First-principles data

## CuGaLa2S5 [Cmc21, orthorhombic]
r²SCAN results
average Bader volume of La: 20.4 Å^3
average Bader volume of Cu: 13.8 Å^3
average Bader volume of Ga: 12.2 Å^3
average Bader volume of S: 25.8 Å^3

## BaDy2MnO5 [Pnma, orthorhombic]
r²SCAN+U results
antiferromagnetic ordering temperature in the absence of 4f moments: 2.3 K
mean-field transition temperature TMF without 4f moments: 4.9 K
paramagnetic Curie temperature θp with 4f moments omitted: -14 K
magnon band width: 0.79 meV

## Hf6CN [P-31c]
r²SCAN results
average Bader charge of Hf: 0.74 e
average Bader charge of C: -2.40 e
average Bader charge of N: -2.04 e

## Au2Pd [I4/mmm, tetragonal]
r²SCAN results
remark: metallic, and in good metals electrons carry most of the heat
B/G ratio: 5.84
longitudinal elastic wave velocity (vl): 3.47 km/s
transverse sound velocity: 1.30 km/s
average elastic wave velocity vm: 1.47 km/s
characteristic Debye temperature Θ: 172 K
minimum phonon thermal conductivity: 0.52 W/(m K)